Within DFT-HSE06, Sn<sub>C</sub>–Va<sub>C</sub> in diamond (carbon) (charge 0, spin 1, about D3d symmetry, nucleus: C with 3 C at 1.51 Å and 1 Sn at 2.09 Å, with the most spin, mean of 6 alike) is found to have a principal ¹³C hyperfine value (smallest in size) of 25.5 MHz, a principal ¹³C hyperfine value (middle in size) of 25.5 MHz, a principal ¹³C hyperfine value (largest in size) of 69.7 MHz and a core-polarization part of the isotropic ¹³C hyperfine coupling of -17.1 MHz.
Within DFT-HSE06, B<sub>Si</sub>–Ga<sub>Si</sub> in 4H-silicon carbide (4H polytype, charge -1, spin 1/2, on the hexagonal site of Si and the hexagonal site of Si, about C1 symmetry, nucleus: C with 1 B at 1.82 Å and 3 Si at 1.88 to 1.89 Å, 2.72 Å from the atom with the most spin) is found to have a principal ¹³C hyperfine value (smallest in size) of 32.3 MHz, a principal ¹³C hyperfine value (middle in size) of 32.4 MHz, a principal ¹³C hyperfine value (largest in size) of 66.9 MHz and a core-polarization part of the isotropic ¹³C hyperfine coupling of -12.5 MHz.